Simulation summary

Mg6FeO8 (Fm-3m), F substituting for O (5-fold site), 1 in 16 by PBEsol → density of electronic states g(E) within roughly 0.4 eV on either side of the Fermi level 0.252 states/eV per atom, degree of spin polarisation around E_F -95.70 %, total spin magnetic moment of the cell 5 Bohr magnetons, maximum spin magnetic moment on a single atom 2.648 Bohr magnetons
RbNaZnS2 (C2/c), (100) surface, 10.1 Å film by HSE06 → calculated bandgap 2.55 eV
Sc3NiC4 (Immm) by HSE12s → density of electronic states g(E) within roughly 0.4 eV on either side of the Fermi level 0.174 states/eV per atom
HfZrTiN3 (P-6m2) by BEEF-vdW → density of electronic states g(E) within roughly 0.4 eV on either side of the Fermi level 0.307 states/eV per atom
AgCo2NiF8 (Cmmm), (010) facet, 10.2 Å film by HSE06 (remark: not the ground state) → maximum spin magnetic moment on a single atom 3.037 Bohr magnetons
AgCu2Al (P4mm), (110) surface, 4.3 Å film by HSE06 → density of electronic states g(E) within roughly 0.2 eV on either side of the Fermi level 0.441 states/eV per atom
LiCuGa2Se4 (I-42m), silicon-for-gallium substitution (Si_Ga), 1 in 10 by PBEsol → energy of substitution 1.52 eV
TiW6 (R-3m), neutral W vacancy (next to 3 Ti and 11 W), 28-atom cell, Ti-rich by PET-OMAD-S (machine-learned potential) → defect formation enthalpy ΔH_f 4.42 eV
ScW (P4/nmm), (100) facet, 11.2 Å film by HSE06 → work function Φ 3.40 eV
In2Ga2P3Sb (Pm) by r2SCAN → a 7.173 Å, unit-cell parameter b 4.114 Å, lattice parameter c 7.224 Å
Ca7MgC16 (Fmmm) by LDA (remark: doubtful: it includes the strain energy of another functional's geometry) → formation enthalpy 0.23 eV per atom
Cu3In2 (P-3m1), (0001) facet, 21.5 Å film by r2SCAN → surface formation energy 1.08 J/m²